## thermal ALD of TiSi2 on Si-terminated C54-TiSi2(111) from Ti(N(CH3)2)2Cl2, then SiH3N(CH3)2, doses: 10 Pa for 2 s then 100 Pa for 10 s, with 5 s purges
a mean-field microkinetic model on optB88-vdW//rev-vdW-DF2 (worse than guessing on published processes) results
remark: this model missed its lab check; growth from the precursor alone may be false; the model has no sink for the precursor's carbon, so any that stays limits growth; saturation is unsure, as dense layers rebuild the surface; no growth of TiSi2, with solid SiC favoured; that may be false, as this functional puts deposition too far uphill; the precursor alone deposits more if its residues can form a compound
net Si growth per cycle at 300 °C: 0.055 atoms/nm²
net Ti growth per cycle at 300 °C: 0.028 atoms/nm²
net Si growth per cycle at 400 °C: 0.14 atoms/nm²
net Ti growth per cycle at 400 °C: 0.071 atoms/nm²